Calculated properties

Formula	Case	Functional	Remark	¹¹⁵In NQCC (C_Q) [MHz]	Asymmetry η_Q of the quadrupole coupling tensor
amorphous InGaZnO4 (cooled at 3 K/ps)	In atom (bonded to 5 O at 2.04 to 2.43 Å), defect-free, quenched sample 2	r2SCAN	such values missed their lab check, which had only other elements; a learned potential made the glass	226	0.89